At the r2SCAN+SOC level, PdCd2Au in Fmmm (remark: doubtful: the cell and its end members may not have kept one structure) shows a ΔE_mix vs. I4/mmm PdAu3 and I4/mmm PdCd3 of -130.6 meV per atom.
At the WC level, Pd2Cd5Au in Cmmm (remark: doubtful: it includes the strain energy of another functional's geometry) shows a ΔE_mix vs. I4/mmm PdAu3 and I4/mmm PdCd3 of -43.76 meV per atom.